First-principles data

formula; space group; case; theory; remark; result
copper tin chloride Cu2SnCl6; R3, #146; 2D slab, 4L; rVV10; doubtful; ionization energy 6.1 eV
Pt4AuCu; P4/mmm; -; EAM (force field); -; bulk modulus 213 GPa
(010) Pb3TeO4I2 surface; Amm2, #38; film thickness 11.4 Å; HSE06 hybrid DFT; -; ionization energy 7.0 eV
IrPt3Ni3; R-3; -; r2SCAN meta-GGA; -; magnetic moment 0.6 μB per atom